Formula; Symmetry; Theory; Result
orthorhombic TiOCl2 (titanium oxydichloride); Immm, no. 71; HSE06; calculated band gap 2.95 eV
monoclinic BiSbO3; P21/c, no. 14; r²SCAN+rVV10; volume 16.9 Å³ per atom
rocksalt zirconium monoboride; -; PBEsol, at 300 K with vibrations; volume at 300 K with vibrations by PBEsol 14.49 Å³ per atom
thortveitite-type In2Ge2O7; C2/m; r2SCAN; "density-of-states mass of the electrons 0.27 mₑ; electron mass in the lightest direction 0.26 mₑ; electron mass in the heaviest direction 0.29 mₑ; electrons' distance to the next band at their edge 4.59 eV; density-of-states mass of the holes 5.14 mₑ; hole mass in the lightest direction 1.54 mₑ"
monoclinic IO2F (iodyl fluoride); C2, no. 5; r²SCAN, of the electrons alone, at long wavelengths; "refractive index 1.883; birefringence 0.335"
rhombohedral LaYAu4Tl2; R-3m, no. 166; r2SCAN; volume 23.0 Å³ per atom
orthorhombic Ba3Al4Ge4; Immm, no. 71; r2SCAN; formation energy -0.44 eV per atom
triclinic RbMoO3(OH); P1, no. 1; r2SCAN; "density 3.93 g/cm³; energy above competing phases 62 meV/atom; cohesive energy 4.79 eV/atom"